Computed values

crystal & symmetry & system & method & theoretical smallest direct gap [eV] \\
\hline
Bi$_{4}$Sb$_{2}$Se$_{4}$Te$_{5}$ & Cm, No. 8 & - & HSE06+D3 & 0.726 \\
CdHg$_{3}$S$_{2}$Te$_{2}$ & R3m, No. 160 & (11-20) slab, 8.7 Å thick & HSE06 & 1.608 \\
PtS$_{2}$ (platinum sulfide) & Fd-3m, No. 227 & (0 0 1) slab, 10.0 Å thick & TPSS & 0.484 \\
MgZrO$_{3}$ (magnesium zirconium oxide) & R-3, No. 148 & (10-11) slab, 8.8 Å thick & HISS & 6.389 \\